DFT results

With r2SCAN+rVV10, we obtain for CdZn4Te4S (I-4) a bulk modulus of 54 GPa. Calculations on Mg2GeSiN4 (Pc) with r2SCAN meta-GGA yield a self-trapped hole (STH) binding energy of 0.16 eV and a STH level depth of 0.71 eV. Calculations on the point defect N_{i} in YZrO3 (C2) with the study of a defect (r2SCAN, against HSE06's band edges) yield a formation energy of the defect with the Fermi level at mid-gap, under growth conditions that favour it of 0.74 eV and a ΔE_f of the interstitial (E_F at mid-gap, μ of the pure element) of -3.04 eV. Calculations on Ba2Mn2As2O (C2/m) with r2SCAN meta-GGA yield a volume per atom of 23.1 Å3/atom. Calculations on Ag8Cd4FeSn3Se12S4 (Cm) with r2SCANh yield a volume per atom of 26.4 Å3/atom. With r2SCAN+U, we obtain for Ni2Mn3O8 (P63mc) (remark: the magnetic order is undecided) a largest atomic magnetic moment of 2.58 μB, a magnetization of 0.00 T and an E(lowest non-FM order) − E(FM) of -31 meV per magnetic atom. Calculations on Hf5NbSi4 (P4/m) with r2SCAN meta-GGA yield a D_calc of 10.37 g/cm3, an energy relative to competing phases of 3 meV atom⁻¹, a cohesive energy of 6.54 eV atom⁻¹ and a N(E_F) of 0.52 per eV per atom. Calculations on Sc4Te3Se (Cmmm) with r2SCAN+rVV10 yield a D_calc of 5.56 g/cm3, an energy relative to competing phases of 73 meV atom⁻¹, a cohesive energy of 4.81 eV atom⁻¹ and a N(E_F) of 0.61 per eV per atom. Calculations on La4Mg3In (R-3m) with r2SCAN meta-GGA yield a mean formation energy of a set of vacancies of 1.16 eV. With r2SCAN+rVV10, we obtain for AgAlTeSe (I212121) a D_calc of 5.22 g/cm3, an energy relative to competing phases of 27 meV atom⁻¹ and a cohesive energy of 3.57 eV atom⁻¹. Calculations on BaMg2O3 (P-3m1) with HSE06 hybrid DFT yield a calculated band-gap energy of 2.79 eV. With r2SCAN meta-GGA, we obtain for BaSnO2 (P21/c) a total magnetic moment per atom of 0.00 Bohr magnetons per atom. With r2SCAN meta-GGA, we obtain for Ca2DyPd3 (Cmmm) (remark: 4f moments left out) a total magnetic moment per atom of 0.00 Bohr magnetons per atom. With r2SCAN+U, we obtain for CuNbO3F (P-1) a shear elastic modulus of 51 GPa and a Young modulus of 132 GPa. Calculations on KLiGd2Mo4O16 (C2/c) with r2SCAN meta-GGA yield a calculated band-gap energy of 3.65 eV. With r2SCAN+rVV10, we obtain for Hg12Ga (Im-3) a D_calc of 12.92 g/cm3, a cohesive energy of 0.89 eV atom⁻¹ and a N(E_F) of 0.22 per eV per atom. Calculations on InGaO3 (R-3) (carriers: electrons) with HSE06 hybrid DFT yield an effective mass m* of electrons along the axis of smallest mass from the HSE06 hybrid functional of 0.23 m_e, a HSE06 electron effective mass along the heaviest direction of 0.23 m_e, an assured electron density-of-states effective mass (HSE06) of 0.23 m_e, an n-type Fermi surface complexity factor N_v*K* from HSE06 of 1, an assured HSE06 conduction-band complexity factor of 1 and a HSE06 minimum same-k energy spacing from the lowest conduction band to the next near the conduction band minimum (up to 5 eV) of 3.97 eV. Calculations on Zr4VNi4P4 (I4/m) with r2SCAN meta-GGA yield a bulk modulus of 187 GPa. With r2SCANh, we obtain for Zn26GeS27 (F-43m) a total magnetic moment per atom of 0.00 Bohr magnetons per atom. Calculations on TlCdI3 (Pnma) with r2SCAN meta-GGA yield a total magnetic moment per atom of 0.00 Bohr magnetons per atom. With r2SCAN+U, we obtain for Na32Mn7TiO32 (P1) a calculated band-gap energy of 1.08 eV. Experiment gives Sr3MgSi2O8 (P21/c) a formation enthalpy of -1058.9 kcal/mol (298 K). Calculations on Sr3MgSi2O8 (C2/c) with r2SCAN+rVV10 yield a formation energy per atom of -3.32 eV atom⁻¹. Calculations on BaCuF4 (I4/mcm) with r2SCAN meta-GGA yield a D_calc of 4.69 g/cm3, an energy relative to competing phases of 20 meV atom⁻¹ and a cohesive energy of 4.59 eV atom⁻¹. With r2SCAN meta-GGA, we obtain for ReIrGa2 (Fm-3m) a volume per atom of 14.0 Å3/atom. With r2SCAN+rVV10, we obtain for Mg4ZnSe5 (R3m) a D_calc of 3.67 g/cm3, an energy relative to competing phases of 26 meV atom⁻¹ and a cohesive energy of 3.56 eV atom⁻¹. Calculations on a (201)-oriented Nb6FeRh surface (Pm-3) with r2SCAN+rVV10 yield a surface energy of 2.86 J/m^2. With r2SCAN+rVV10, we obtain for NaIrSe2 (R-3m) a D_calc of 7.69 g/cm3, an energy relative to competing phases of 28 meV atom⁻¹ and a cohesive energy of 4.24 eV atom⁻¹. With r2SCAN meta-GGA, we obtain for a (001)-oriented MgAl(HPO4)(PO4)·2H2O surface (P21) an ionization potential of 8.07 eV. With HSE06 hybrid DFT, we obtain for RbScS2 (P63/mmc) a calculated minimum direct band gap of 3.73 eV and a calculated band-gap energy (incl. SOC) of 2.81 eV. Calculations on SrCaLaNbO6 (Pc) with r2SCAN meta-GGA yield a calculated band-gap energy of 4.04 eV. Calculations on In15TcSe16S8 (P1) with HSE06 hybrid DFT yield a calculated band-gap energy of 1.69 eV. Calculations on NaGeP (P63mc) with HSE06 hybrid DFT yield a calculated minimum direct band gap of 2.00 eV and a calculated band-gap energy (incl. SOC) of 1.09 eV.